DFT results

Q: What does RPBE//rev-vdW-DF2 give for the loss of one H atom from adsorbed Ir(CH2CHCH2)3 to the Ir(211) surface, leaving Ir(CH2CHCH2)2(CH2CHCH)* and H*, at a CO precoverage of 7.7 per nm² (1.82 nm² cell) (remark: any barrier to entering the layer is left out)?
A: The energy of the transition state relative to the gas-phase reactant is 2.48 eV.

Task: estimate the rev-vdW-DF2 result for Ru(acac)2(CO)2* → Ru(acac)(CO)2* + acac* on Ru(10-15) with 10.6 B nm⁻² preadsorbed (1.69 nm² cell, acac: acetylacetonate) (remark: this method missed its lab check on clean surfaces' barriers; the barrier may be too high, as the path starts above the reactants' lowest state; the surface itself rearranges; the search may have missed a lower arrangement of the layer; DFT didn't follow the whole path).
Answer: energy of the transition state relative to the gas-phase reactant -2.26 eV